* aqueous conversion of [Ta(C9H6NO)(OH)4] (distorted octahedral, singlet, ligand bound by 1 phenolic O and 1 ring N) to [TaO(C9H6NO)(OH)2] (square pyramidal, singlet, ligand bound by 1 phenolic O and 1 ring N), balanced by liquid water; ligand, in any protonation state: 8-hydroxyquinolinate: PBE0-D3(BJ)/SMD//B3LYP-D4 with no outer waters (remark: not checked against measurements) standard-state Gibbs free energy change (25 °C) 14.6 kJ/mol
* H-modified Al(111) (7.3 H nm⁻² added to the bare surface), recoil ejection of AlH from the surface, collective outward surface-normal kick of AlH, 2 Al-Al and 3 Al-H substrate bonds, Al 1.58 Å below the highest atom, 0.83 nm² cell, 0 K: r²SCAN pre-recoil average Bader net charge of the hydrogen atoms bonded to it -0.82 e
* GaN in the flat-layer P6_3/mmc-type hexagonal structure (planarity imposed), with Mg on 16.7% and Ta on 8.33% of cation sites, cell and ions relaxed to zero stress, single Ga₃₆Mg₈Ta₄N₄₈ SQS cell: HSE06 on r2SCAN+rVV10 geometries (remark: not checked against measurements) energy referenced to the wurtzite polymorph 326.0 meV per formula unit
* bixbyite yttria, (Hᵢ + N_O) complex, charge -1, spin 1/2, about C1 symmetry, nucleus: Y with 5 O at 2.24 to 2.39 Å, 1 N at 2.43 Å and 1 H at 2.53 Å, with the most spin: PBEsol on HSE06 geometries (remark: this charge is never the stable one) net spin within the atom's Voronoi cell 0.142 electrons
* amorphous In2O3, O atom (bonded to 4 In; 3.93 Å from the defect) at interstitial H (charge +1; as a hydroxyl; nearest metals In at 2.5 Å, In at 2.6 Å, In at 2.7 Å, In at 2.8 Å and In at 2.9 Å): r²SCAN (remark: such values missed their lab check; a learned potential made the glass) electric quadrupole coupling constant C_Q of the O-17 nucleus -2.88 MHz, η_Q 0.78
* SiH2I adsorbed on Ni-terminated δ-Ni2Si(100) (axes b < a < c) precovered with 22.9 Ni per nm², 1.05 nm² cell: rev-vdW-DF2 (remark: this method missed its lab check on clean surfaces; an adsorbed state may be short-lived) E_form (ref. SiH₄(g), HI(g), H₂(g)) -3.29 eV
* Cu at the Σ5 (001) twist grain boundary in fcc Rh, substituting for Rh 1.1 Å from the boundary plane, one solute atom per 0.72 nm²: r²SCAN (remark: this method missed its lab check) segregation energy relative to a substitutional site in bulk Rh (negative = favorable segregation) -0.21 eV
* Si0.5Ge0.5(100)-(2×1), with one Cl on each dimer atom, etch step Cl(g) → Cl (on its neighbour Si), with none of the surface's bonds parted (the first reaction of Cl• near the Si-Si back bond of (*GeCl)(*Si)2SiCl), near the site: one Si atom starts bonded to Si at 2.35, Ge at 2.38, Ge at 2.40, Ge at 2.40 Å, 1.22 nm² cell: r2SCAN+rVV10 (remark: this method missed its lab check on barriers; another bond may react more easily; its electronic state is in doubt; one random arrangement of the alloy; semilocal DFT tends to lower or remove radicals' barriers; the etchant has already bound at the start; the saddle covers only part of the step; the saddle may be that of another motion) activation energy of the reverse reaction 0.26 eV
* tetragonal STO, point defect Tc_Ti, charge -1, spin 1, about C2h symmetry, nucleus: Ti with 6 O at 1.87 to 2.00 Å, 3.88 Å from the atom with the most spin, mean of 2 alike: DD-PBE0 on HSE06 geometries (remark: hardly checked against measurements for such a metal; some of the distortion may be the host's own) A_iso(⁴⁷Ti) -0.32 MHz, ⁴⁷Ti anisotropic hyperfine coupling b (A∥ = a + 2b) -0.54 MHz
* reaction Al(N(CH3)2)2(dmap)* → Al(N(CH3)2)(dmap)* + N(CH3)2* on Al/Cu-terminated η2-CuAl(001) (axes b < c < a), dmap: 1-dimethylamino-2-propoxide: optB88-vdW//rev-vdW-DF2 (remark: the same calculation in rev-vdW-DF2 missed its lab check) forward barrier E_a,fwd, referenced to the adsorbed reactant 1.22 eV, transition-state energy relative to the gas-phase reactant -2.22 eV
* wurtzite gallium(III) nitride (P6₃mc), (Ge_Ga + Fe_Ga) complex, charge 0, spin 2, about C1 symmetry, nucleus: N with 1 Ge at 1.83 Å, 2 Ga at 1.95 Å and 1 Fe at 2.10 Å, 2.1 Å from the atom with the most spin: r2SCAN on HSE06 geometries (remark: in a test radical the isotropic part was over 25% off the all-electron value) a_iso(¹⁴N) 3.82 MHz, ¹⁴N dipolar HFCC A_dip (A∥ = A_iso + 2A_dip) 0.67 MHz
* reaction 31 NiCp(NO)(g) + 6 Si2Cl6(g) + 67/2 H2(g) → Ni31Si12(s) + 31 CpH(g) + 31 NO(g) + 36 HCl(g): CCSD(T) with measured sublimation enthalpies and rev-vdW-DF2's formation energy of the solid Δ_rH(298 K) 29.09 eV
* zincblende gallium(III) arsenide, point defect Sn_As, charge 0, spin 1/2, about C1 symmetry, nucleus: As with 4 Ga at 2.45 to 2.47 Å, 3.99 Å from the atom with the most spin: r2SCAN on HSE06 geometries (remark: probably depends on the cell's size; sensitive to the k-mesh; the isotropic part lacks core polarization; in a test radical the isotropic part was over 25% off the all-electron value) isotropic part of the ⁷⁵As hyperfine interaction 19.5 MHz, axial component T of the As-75 hyperfine tensor (A∥ = a_iso + 2T) 17.2 MHz
* Ge(100)-(2×1), with one OH and one H on each dimer, and every OH on the same side of the row, Cl atom (bonded to Ge of the surface) of reacted BCl3 (split into BCl2HO (with OH from the slab, with no bond to the surface) and Cl (on Ge)), coverage 0.78 per nm²: r2SCAN ΔSCF on r2SCAN+rVV10 geometries (remark: its lab check passed, but had no case like this; other products may be lower) Cl 2p3/2 core-level binding energy (CLBE, from the surface's pre-adsorption vacuum level, aligned to one measured peak) 203.28 eV
* Si2CN4 (Aea2), Sc on C's site: DD-RSH-CAM (remark: this method missed its lab check on levels) zero-phonon line energy E_ZPL for capture of a hole by the defect with charge -1 3.85 eV, d_FC (hole capture, initial charge state -1) 1.70 eV, luminescence band maximum for radiative capture of a hole by the defect with charge -1 2.15 eV, FWHM at 300 K of the luminescence from hole capture by a centre of charge -1 0.84 eV
* ScAl (Pm-3m), free-standing 0.68 nm thick (111) film, 7 atomic layers, both faces Al-terminated, 300 K, current along [10-1], by projection on atomic spheres: r²SCAN fraction of the ballistic conductance carried by layer 1 from the top (Al) 5.3 %, fraction of the ballistic conductance carried by layer 2 from the top (Sc) 30.7 %, fraction of the ballistic conductance carried by layer 3 from the top (Al) 2.0 %, fraction of the ballistic conductance carried by layer 4 from the top (Sc) 23.8 %, fraction of the ballistic conductance carried by layer 5 from the top (Al) 2.0 %, fraction of the ballistic conductance carried by layer 6 from the top (Sc) 30.8 %